Cu$_{3}$NbSe$_{2}$S$_{2}$ [Cmm2] ((001) plane strained biaxially by -1%) was studied in r2SCAN meta-GGA, where its longest distance from Se to its first shell of neighbours equals 2.471 Å and its strain normal to the (001) plane equals 0.346 %.
Within PET-OMat-S (machine-learned potential), intermetallic YFe$_{3}$ [R$\bar{3}$m] ((0001) plane strained biaxially by +1%) is found to have an energy relative to the unstrained cell of 1.513 meV/atom and a mean in-plane stress, positive in tension of 1.611 GPa.